First-principles data

Calculations on tetragonal CsRh4ZnGaAs2 (P4/mmm) with r2SCAN meta-GGA yield a calculated density of 7.90 g/cc, a cohesion energy of 4.22 eV per atom and a DOS at the Fermi level of 0.489 per eV per atom. Calculations on rhombohedral MnV2O7 (R-3) with r2SCAN+U yield a calculated density of 2.94 g/cc and an energy above the convex hull of competing phases of 10 meV/atom.